First-principles data

Within HSE06 hybrid DFT, a Ga dangling bond back-bonded to three N atoms near the interface of SiO2 on the polar faces of GaN (0.7 Å into the GaN from interface 1, the Ga face, (0001), of GaN against SiO2, total charge 0, reaction: Ga-H + H′2 → Ga-H′ + HH′) (remark: one path at one site in one model; an end point may not be fully relaxed; not checked against measurements) is found to have an initial-state energy relative to the isolated neutral passivated site and gas-phase H2 of 0.56 eV.
an N dangling bond (backed by two Si) near the interface of Si3N4 on the polar faces of GaN (2.4 Å into the amorphous Si3N4 from interface 2, the N face, (000-1), of GaN against Si3N4, total charge 0, reaction: N-H + H′2 → N-H′ + HH′) was studied in r2SCAN meta-GGA (remark: one path at one site in one model; an end point may not be fully relaxed; the path dips below its start; not checked against measurements), where its initial-state energy relative to the isolated neutral passivated site and gas-phase H2 equals 0.37 eV.
Within r²SCAN+rVV10, an N dangling bond (backed by two Si and one Ga) near the interface of Si3N4 on the polar faces of Al0.25Ga0.75N (1.1 Å into the amorphous Si3N4 from interface 1, the metal face, (0001), of Al0.25Ga0.75N against Si3N4, total charge 0, reaction: N-H + H′2 → N-H′ + HH′) (remark: one path at one site in one model; an end point may not be fully relaxed; the path dips below its start; not checked against measurements) is found to have an initial-state energy relative to the isolated neutral passivated site and gas-phase H2 of 1.83 eV.